When the Ru_Si defect 2.6 Å beneath the Si/Ti-terminated (0001) surface of Ti5Si3 is calculated with rev-vdW-DF2 (remark: run without spin, though it may be magnetic), the perpendicular height of ruthenium measured from the outermost atoms of the clean surface is -2.47 angstrom, the off-site displacement of Ru is 0.16 angstrom, the distance between Ru and the closest Ti atom is 2.50 angstrom, the distance between Ru and the closest Si atom is 2.69 angstrom, the Bader charge on Ru is -1.75 e and the max. host atom displacement is 0.23 angstrom.